Computed values

With r²SCAN+U+rVV10, we obtain for trigonal Br6 K1 Li1 Mn1 [P312, #149] an electron DOS effective mass of 7.9 mₑ, an effective density of states at the conduction band edge at room temperature of 5.6e+20 cm⁻³, a splitting between the lowest CB and the next like-spin CB of 0.04 eV, an energy of the opposite-spin conduction band minimum above the CBM of 2.30 eV, a hole effective mass m_p* of 4.5 mₑ and a m_dh* of 6.9 mₑ. Calculations on Rb2PaMoO6 [I4/mmm] with r2SCAN meta-GGA yield an electron DOS effective mass of 2.9 mₑ, an effective density of states at the conduction band edge at room temperature of 1.3e+20 cm⁻³, a splitting between the lowest CB and the next like-spin CB of 0.10 eV, a hole effective mass m_p* of 4.8 mₑ, a m_dh* of 11 mₑ and an effective density of states in the valence band at room temperature of 8.8e+20 cm⁻³. With r²SCAN+rVV10, we obtain for triclinic C13H12AgN3O3 [P-1, #2] an electron DOS effective mass of 8.1 mₑ, an effective density of states at the conduction band edge at room temperature of 5.8e+20 cm⁻³, a CB1–CB2 separation of 0.03 eV, a hole effective mass m_p* of 12 mₑ, a m_dh* of 12 mₑ and an effective density of states in the valence band at room temperature of 1.1e+21 cm⁻³. With r²SCAN+rVV10, we obtain for Cs2CeAcSe4 [P2/m] an electron DOS effective mass of 17 mₑ, an effective density of states at the conduction band edge at room temperature of 1.7e+21 cm⁻³, a splitting between the lowest CB and the next like-spin CB of 0.00 eV, a m_dh* of 25 mₑ, an effective density of states in the valence band at room temperature of 3.1e+21 cm⁻³ and an energy separation to the next valence band of the same spin of 1.48 eV. Calculations on CrNb2O6 [P42/mnm] with r²SCAN+U yield an electron DOS effective mass of 4.0 mₑ, an effective density of states at the conduction band edge at room temperature of 2e+20 cm⁻³, a splitting between the lowest CB and the next like-spin CB of 0.12 eV, a hole effective mass m_p* of 1.7 mₑ, a m_dh* of 11 mₑ and an effective density of states in the valence band at room temperature of 9.6e+20 cm⁻³. With r²SCAN+U, we obtain for monoclinic Fe2 O7 P2 [C2/m, #12] an electron DOS effective mass of 1.3 mₑ, an effective density of states at the conduction band edge at room temperature of 3.6e+19 cm⁻³, a splitting between the lowest CB and the next like-spin CB of 0.26 eV, a m_dh* of 25 mₑ, an effective density of states in the valence band at room temperature of 3.1e+21 cm⁻³ and an energy separation to the next valence band of the same spin of 0.31 eV. Calculations on NaLiFe(PO4)F [Pnma] with r²SCAN+U yield an electron DOS effective mass of 9.1 mₑ, an effective density of states at the conduction band edge at room temperature of 6.9e+20 cm⁻³, a splitting between the lowest CB and the next like-spin CB of 0.00 eV, an energy of the opposite-spin conduction band minimum above the CBM of 0.23 eV, a hole effective mass m_p* of 10 mₑ and a m_dh* of 8.8 mₑ. With r²SCAN+rVV10, we obtain for monoclinic Br6 Cs2 K1 Rb3 [C2/m, #12] an electron DOS effective mass of 0.38 mₑ, an effective density of states at the conduction band edge at room temperature of 5.9e+18 cm⁻³, a CB1–CB2 separation of 0.80 eV, a hole effective mass m_p* of 4.1 mₑ, a m_dh* of 7.9 mₑ and an effective density of states in the valence band at room temperature of 5.5e+20 cm⁻³. Calculations on orthorhombic Gd2 O6 Te1 [P2_12_12_1, #19] with r2SCAN meta-GGA yield an electron DOS effective mass of 0.64 mₑ, an effective density of states at the conduction band edge at room temperature of 1.3e+19 cm⁻³, a splitting between the lowest CB and the next like-spin CB of 0.42 eV, a hole effective mass m_p* of 17 mₑ, a m_dh* of 16 mₑ and an effective density of states in the valence band at room temperature of 1.7e+21 cm⁻³. Calculations on tetragonal Ag1 Li1 Np2 O2 Te2 [P-4m2, #115] with r2SCAN meta-GGA yield an electron DOS effective mass of 5.9 mₑ, an effective density of states at the conduction band edge at room temperature of 3.6e+20 cm⁻³, a splitting between the lowest CB and the next like-spin CB of 0.00 eV, a hole effective mass m_p* of 4.0 mₑ, a m_dh* of 3.3 mₑ and an effective density of states in the valence band at room temperature of 1.5e+20 cm⁻³. Calculations on rhombohedral Dy1 Se2 Tl1 [R-3m, #166] with r²SCAN+rVV10 yield an electron DOS effective mass of 3.2 mₑ, an effective density of states at the conduction band edge at room temperature of 1.4e+20 cm⁻³, a CB1–CB2 separation of 0.01 eV, a hole effective mass m_p* of 0.28 mₑ, a m_dh* of 0.30 mₑ and an effective density of states in the valence band at room temperature of 4.2e+18 cm⁻³. With r2SCAN meta-GGA, we obtain for orthorhombic Li1 S4 Sb1 Sn1 [Imma, #74] an electron DOS effective mass of 0.51 mₑ, an effective density of states at the conduction band edge at room temperature of 9.1e+18 cm⁻³, a CB1–CB2 separation of 0.10 eV, a hole effective mass m_p* of 1.1 mₑ, a m_dh* of 1.5 mₑ and an effective density of states in the valence band at room temperature of 4.8e+19 cm⁻³. Calculations on triclinic In2 Se3 Si1 [P-1, #2] with r²SCAN+rVV10 yield an electron DOS effective mass of 1.1 mₑ, an effective density of states at the conduction band edge at room temperature of 3.1e+19 cm⁻³, a CB1–CB2 separation of 0.20 eV, a hole effective mass m_p* of 0.40 mₑ, a m_dh* of 0.69 mₑ and an effective density of states in the valence band at room temperature of 1.4e+19 cm⁻³. Calculations on monoclinic O6 Se1 Sm2 [P2_1/c, #14] with r2SCAN meta-GGA yield an electron DOS effective mass of 1.1 mₑ, an effective density of states at the conduction band edge at room temperature of 2.7e+19 cm⁻³, a CB1–CB2 separation of 0.35 eV, a hole effective mass m_p* of 5.1 mₑ, a m_dh* of 14 mₑ and an effective density of states in the valence band at room temperature of 1.3e+21 cm⁻³. Calculations on NpF4 [C2/c] with r2SCAN meta-GGA yield an electron DOS effective mass of 17 mₑ, an effective density of states at the conduction band edge at room temperature of 1.7e+21 cm⁻³, a splitting between the lowest CB and the next like-spin CB of 0.00 eV, a m_dh* of 20 mₑ, an effective density of states in the valence band at room temperature of 2.3e+21 cm⁻³ and an energy separation to the next valence band of the same spin of 0.02 eV. Calculations on trigonal H4 Mg3 O5 [P-3m1, #164] with r²SCAN+rVV10 yield an electron DOS effective mass of 0.46 mₑ, an effective density of states at the conduction band edge at room temperature of 7.8e+18 cm⁻³, a CB1–CB2 separation of 0.98 eV, a hole effective mass m_p* of 3.1 mₑ, a m_dh* of 6.0 mₑ and an effective density of states in the valence band at room temperature of 3.6e+20 cm⁻³. Calculations on SrAgSeBr [R-3m] with r²SCAN+rVV10 yield an electron DOS effective mass of 0.33 mₑ, an effective density of states at the conduction band edge at room temperature of 4.8e+18 cm⁻³, a CB1–CB2 separation of 0.83 eV, a hole effective mass m_p* of 2.3 mₑ, a m_dh* of 4.0 mₑ and an effective density of states in the valence band at room temperature of 2e+20 cm⁻³. Calculations on monoclinic C12H6O3 [C2/c, #15] with r²SCAN+rVV10 yield an electron DOS effective mass of 6.0 mₑ, an effective density of states at the conduction band edge at room temperature of 3.7e+20 cm⁻³, a CB1–CB2 separation of 0.16 eV, a hole effective mass m_p* of 3.1 mₑ, a m_dh* of 4.9 mₑ and an effective density of states in the valence band at room temperature of 2.8e+20 cm⁻³. With r²SCAN+rVV10, we obtain for monoclinic C15H11ClO2 [P2_1, #4] an electron DOS effective mass of 4.3 mₑ, an effective density of states at the conduction band edge at room temperature of 2.3e+20 cm⁻³, a CB1–CB2 separation of 0.04 eV, a hole effective mass m_p* of 7.9 mₑ, a m_dh* of 8.7 mₑ and an effective density of states in the valence band at room temperature of 6.5e+20 cm⁻³. Calculations on rhombohedral Cr1 F6 V1 [R-3, #148] with r²SCAN+U yield an electron DOS effective mass of 25 mₑ, an effective density of states at the conduction band edge at room temperature of 3.1e+21 cm⁻³, a splitting between the lowest CB and the next like-spin CB of 0.66 eV, an energy of the opposite-spin conduction band minimum above the CBM of 1.09 eV, a hole effective mass m_p* of 17 mₑ and a m_dh* of 22 mₑ. With r²SCAN+rVV10, we obtain for cubic Cl6 K1 P1 [F-43m, #216] an electron DOS effective mass of 0.53 mₑ, an effective density of states at the conduction band edge at room temperature of 9.7e+18 cm⁻³, a CB1–CB2 separation of 4.14 eV, a hole effective mass m_p* of 2.0 mₑ, a m_dh* of 8.3 mₑ and an effective density of states in the valence band at room temperature of 6e+20 cm⁻³. Calculations on La4PtN2Te2 [C2/m] with r²SCAN+rVV10 yield an electron DOS effective mass of 1.6 mₑ, an effective density of states at the conduction band edge at room temperature of 5e+19 cm⁻³, a CB1–CB2 separation of 0.85 eV, a hole effective mass m_p* of 0.86 mₑ, a m_dh* of 1.8 mₑ and an effective density of states in the valence band at room temperature of 6.1e+19 cm⁻³. With r²SCAN+rVV10, we obtain for rhombohedral Bi1 K4 S8 Sm3 [R-3m, #166] an electron DOS effective mass of 1.1 mₑ, an effective density of states at the conduction band edge at room temperature of 2.9e+19 cm⁻³, a CB1–CB2 separation of 0.00 eV, a hole effective mass m_p* of 1.9 mₑ, a m_dh* of 7.5 mₑ and an effective density of states in the valence band at room temperature of 5.1e+20 cm⁻³. Calculations on rhombohedral Si1 Te3 Ti1 [R-3, #148] with r²SCAN+rVV10 yield an electron DOS effective mass of 4.3 mₑ, an effective density of states at the conduction band edge at room temperature of 2.3e+20 cm⁻³, a splitting between the lowest CB and the next like-spin CB of 0.01 eV, a hole effective mass m_p* of 2.7 mₑ, a m_dh* of 5.6 mₑ and an effective density of states in the valence band at room temperature of 3.4e+20 cm⁻³.